Computed values

r²SCAN gives one impact of a neutral 4 eV Xe atom on uncovered Pt(111) substrate (incident axis tilted 45° from the surface normal, two top-layer Pt atoms 1.61 and 1.20 Å off axis, slab T = 0 K, at the time step of largest force on the projectile) (remark: not checked against measurements; one trajectory, not a mean) a system potential energy measured from that of the unperturbed target and the free projectile of 1.19 eV.
PBEsol on r²SCAN geometries gives one impact of a neutral 50 eV Ar atom on bare Si(100) p(2x2) slab with tilted dimers (incident at 75° from the normal, on a line that passes 0.90 Å from Si at the top and 1.96 Å from Si 0.7 Å below the top, slab at 0 K, at the moment of the greatest force on the projectile) (remark: not checked against measurements; one trajectory, not a mean) a system potential energy measured from that of the unperturbed target and the free projectile of 8.88 eV.